PbSr3S4 (space group Pm-3m) / r²SCAN+rVV10 / max(⟨me*⟩, ⟨mh*⟩): 0.24 m_0